First-principles data

1. Ga–N bond cleavage in Ga(OH)F(H2O)-NHGa(OH)2(H2O) (a cluster model of GaN) by HF2⁻ in aqueous solution, 3 further explicit waters, etchant at 1 mol/L, an alternative to the lowest path found, a path on which the metal first binds the new group: PBE0-D3(BJ)/SMD//B3LYP-D4 (remark: this method missed its lab check; the metal has fewer neighbors than in many solids, so may react far more easily than its film; the metal may hold too few waters; ωB97M-V's barriers on metals are below measured ones; forms with a further bridge, which can be much lower, were left out) Gibbs energy barrier at 25 °C (largest rise from the reactants or any minimum reached first) 56.6 kJ/mol
2. aqueous cleavage of the Si-H bond of Si(OH)3-H by F⁻ with NH4⁺, 3 further explicit waters, etchant at 1 mol/L, its parts already together, associative path: ωB97M-V/C-PCM//B3LYP-D4 (remark: this method missed its lab check) Gibbs energy barrier at 25 °C (largest rise from the reactants or any minimum reached first) 73.2 kJ/mol, log10 of the Eyring rate per bond in s⁻¹ (25 °C, 1 mol/L of preassociated etchant) 0.0